Q: What does r2SCAN give for the (001) surface of epsilon-FeSi in P213 (11.1 Å film) (remark: doubtful)?
A: The vacuum work function is 4.61 eV.

Task: estimate the r2SCAN result for a V_O⁰ center in anti-CdI2-type Ag₂O (O-rich limit, 27-atom supercell).
Answer: formation energy E_f -0.34 eV

Task: estimate the r2SCAN result for Pd.
Answer: lattice parameter along the a axis 3.911 Å
In experiments on it, a = 3.89 Å (cubic).

Task: estimate the PBEsol result for monoclinic Hf₂TaC₃ (100) in #12 (13.6 Å thick film) (remark: doubtful: the k-mesh, or the interpolation on it, may be too coarse).
Answer: electronic density of states near the Fermi level (within about 0.2 eV) 0.179 states/eV per atom